{"compound": "orthorhombic ordered Sc₀.₆₂₅In₀.₃₇₅N", "space_group": "Immm", "method": "HSE06 hybrid DFT", "V/N [A^3/atom]": 12}